pristine Mo(110), surface Mo atom (bonded to 10 Mo, and to N and Hf of the adsorbate; 0.1 Å above the adsorbate-free surface's top heavy atom) beside intact adsorbed Hf(NMe2)4, adsorbed at an areal density of 0.89/nm² | RPBE ΔSCF on r2SCAN+rVV10 geometries (remark: its lab check passed, but had no case like this) | binding energy E_b of the molybdenum 3d5/2 level with respect to the Fermi energy after calibration to one experimental line 227.70 eV | Mo 3d5/2 relative binding energy (substrate line set to zero) -0.20 eV